Calculated properties

crystal	symmetry	case	theory	result
Zn3Al2S5Se	R3	+3% biaxial strain in the (0001) plane	DFT-PBEsol	V/N 21.7 Å^3/atom
Be$_{2}$HgSSe$_{2}$	Cmc2$_{1}$, no. 36	-	DFT-r2SCAN	m$_{e}$* 0.28 m_e